crystal  functional  C-H bond length in the transition state (breaking bond) [Å]  d$_{TS}$(H-O), forming bond [Å]  modulus of the imaginary harmonic frequency of the transition structure on a rigid slab [cm^-1]  q$_{ads}$(TS), net Bader charge [e]  ZPE correction to the forward barrier [eV]
reaction CH$_{3}$C(CH)CHC(CH$_{2}$)CH$_{3}$* + O* → CH$_{3}$C(C)CHC(CH$_{2}$)CH$_{3}$* + OH* on the Ru(0001) surface  rev-vdW-DF2  1.49  1.29  1590  -1.41  -0.12